Calculated properties

r2SCAN meta-GGA run on InGa3N4 (space group R3m) (remark: without LO-TO splitting) finished: maximum zone-center phonon frequency (no LO-TO splitting) = 729 1/cm
rev-vdW-DF2 run on AsSBr (space group No. 186) finished: direction-averaged hole mass m_h (harmonic mean) = 1.031 m_e, Voigt–Reuss–Hill shear modulus = 14.74 GPa, isotropic Young's modulus in the Voigt–Reuss–Hill (VRH) scheme = 37.64 GPa, elastic constant C11 = 78.05 GPa, elastic constant C12 = 31.79 GPa